Calculated properties

crystal  symmetry  case  theory  remark  result
GaAs  No. 216  interstitial hydrogen at the 90° Shockley partial with an arsenic core, Burgers vector 1/6⟨112⟩, line along ⟨110⟩, glide plane (111), core structure: glide set, with the double-period reconstruction, one defect per 16.0 Å of line  r²SCAN  not checked against measurements  +1/-1 charge-state transition energy in the bulk crystal, away from the dislocation, referenced to the bulk valence band edge 0.70 eV
GaN  No. 186  interstitial H atom at an edge-type threading dislocation (a-type), Burgers vector 1/3⟨11-20⟩, line along [0001], glide plane (1-100), core structure: 5/7 ring, one defect per 10.4 Å of line  r²SCAN  not checked against measurements  core-site defect level (0/-1) above bulk E$_{v}$ 1.58 eV; +1/-1 charge-state transition energy in the bulk crystal, away from the dislocation, referenced to the bulk valence band edge 2.22 eV